According to HISS, the (001) surface of Ba3SiO [Pnma] (7.4 Å film) has a conduction band minimum below the vacuum level of 1.4 eV.
According to r²SCAN+rVV10, the (110) surface of MgC2 [P42/mnm] (8.3 Å film) has a conduction band minimum below the vacuum level of 3.6 eV.
According to N12-SX, a (100) film of PtSiS (about 9 Å thick, with Se for the outermost S) has a conduction band minimum below the vacuum level of 4.4 eV.
According to HISS, the (10-10) surface of Rb2LiCrI6 [P-3m1] (20.5 Å film) has a conduction band minimum below the vacuum level of 3.9 eV.
At the DFT (PBEsol) level, the (010) surface plane of K2AuAgO4 [Amm2] (8.6 Å thick film) shows a conduction band minimum below the vacuum level of 3.5 eV.
At the hybrid DFT (HSE06) level, the (11-20) surface plane of KBrF6 [R-3m] (11.5 Å thick film) shows a conduction band minimum below the vacuum level of 3.8 eV.
According to DFT (r2SCAN), the (110) surface plane of Sr2SbBr [I41/amd] (9.2 Å thick film) has a conduction band minimum below the vacuum level of 2.4 eV.
According to hybrid DFT (HSE06), the (11-20) surface of ZnBi2O6 [P-31m] (8.2 Å film) has a conduction band minimum below the vacuum level of 6.7 eV.